Q: What does r²SCAN+SOC give for a neutral In-site vacancy (V(In)) in MgTiPdIn (space group P4mm) (32 atoms per supercell)?
A: The density of states within about 0.4 eV of the Fermi level is 0.777 states/eV per atom.

Task: estimate the HSE12s result for Hf6VBi2 (space group P31m).
Answer: density of states within about 0.4 eV of the Fermi level 0.614 states/eV per atom

Q: What does PBEsol+SOC give for Zr3Ir4 (space group R-3)?
A: The density of states within about 0.4 eV of the Fermi level is 0.618 states/eV per atom.

Q: What does vdW-DF give for TaNb2WSe8 (space group Imm2) (remark: doubtful: the cell's symmetry or starting geometry may have kept it from a lower structure)?
A: The density of states within about 0.4 eV of the Fermi level is 0.609 states/eV per atom.

Q: What does r2SCAN give for a neutral Se-site vacancy (V(Se)) (site 3 of 4) in RbTi5Se8 (space group C2/m) (28 atoms per supercell)?
A: The density of states within about 0.4 eV of the Fermi level is 0.672 states/eV per atom.

Q: What does LDA give for V3C (space group Pnma)?
A: The density of states within about 0.4 eV of the Fermi level is 0.828 states/eV per atom.

Task: estimate the LDA result for neutral Sn on the Ti site (Sn(Ti)) in TiTaSn4 (space group I4/mcm) (24 atoms per supercell).
Answer: density of states within about 0.4 eV of the Fermi level 0.653 states/eV per atom

Task: estimate the r2SCAN result for ZrTi3V8 (space group P3m1).
Answer: density of states within about 0.4 eV of the Fermi level 1.799 states/eV per atom

Task: estimate the PBEsol result for a neutral Sn-site vacancy (V(Sn)) in Sr2InSn (space group Fm-3m) (32 atoms per supercell).
Answer: density of states within about 0.4 eV of the Fermi level 0.620 states/eV per atom

Q: What does SOGGA give for a Hf substitutional on Y (Hf(Y)) in YScIr (space group P31m) (substitution level 1/9)?
A: The density of states within about 0.4 eV of the Fermi level is 0.984 states/eV per atom.

Task: estimate the r²SCAN+D3(BJ)-ATM result for a N substitutional on O (N(O)) (4-fold site) in La2Nb2O5S2 (space group I4/mmm) (10% N-doped).
Answer: density of states within about 0.4 eV of the Fermi level 0.307 states/eV per atom

Q: What does LDA give for Sr2Au4Ga3Ge (space group C222)?
A: The density of states within about 0.4 eV of the Fermi level is 0.416 states/eV per atom.

Task: estimate the rev-vdW-DF2 result for a Lu substitutional on In (Lu(In)) in rock-salt InSe (space group Fm-3m) (substitution level 1/16).
Answer: density of states within about 0.4 eV of the Fermi level 0.425 states/eV per atom

Q: What does TM give for an Au substitutional on Ag (Au(Ag)) (site 1 of 2) in PtAg3 (space group I4/mmm) (substitution level 1/24)?
A: The density of states within about 0.4 eV of the Fermi level is 0.299 states/eV per atom.

Task: estimate the HISS result for GaAl2N2As (space group P3m1).
Answer: density of states within about 0.4 eV of the Fermi level 0.061 states/eV per atom

Task: estimate the r²SCAN+SOC result for La2Zn4GaAl3 (space group C222).
Answer: density of states within about 0.4 eV of the Fermi level 0.285 states/eV per atom

Q: What does vdW-DF-cx give for La8SiSb5Bi2 (space group Ibam) (closely spaced dopants)?
A: The density of states within about 0.4 eV of the Fermi level is 0.490 states/eV per atom.

Task: estimate the HSE06 result for an Al substitutional on Zn (Al(Zn)) (site 2 of 3) in Ca6Zn5Ga (space group C2/m) (substitution level 1/15).
Answer: density of states within about 0.4 eV of the Fermi level 0.488 states/eV per atom

Task: estimate the HISS result for a Tl substitutional on In (Tl(In)) in La3InO (space group R-3m) (substitution level 1/7).
Answer: density of states within about 0.4 eV of the Fermi level 0.522 states/eV per atom

Q: What does PBEsol give for a Cl substitutional on O (Cl(O)) (next to 2 Ru) in layered perovskite Sr2RuO4 (12.5% Cl-doped)?
A: The density of states within about 0.4 eV of the Fermi level is 0.455 states/eV per atom.

Task: estimate the PBEsol result for In5AlN4As2 (space group P3m1).
Answer: density of states within about 0.4 eV of the Fermi level 0.187 states/eV per atom

Task: estimate the BEEF-vdW result for Zr2N2Te (space group P-3m1).
Answer: density of states within about 0.4 eV of the Fermi level 0.123 states/eV per atom

Q: What does PBEsol give for a Ge substitutional on C (Ge(C)) in YMnC2 (space group P63/mmc) (substitution level 1/16)?
A: The density of states within about 0.4 eV of the Fermi level is 0.519 states/eV per atom, the spin polarisation near the Fermi level is 10.25 %, the net spin moment of the cell is 13.62 μB and the largest spin moment on one atom is 2.132 μB.

Q: What does optPBE-vdW give for a Si substitutional on C (Si(C)) in Hf2ZnC (space group P63/mmc) (substitution level 1/8)?
A: The density of states within about 0.4 eV of the Fermi level is 0.622 states/eV per atom.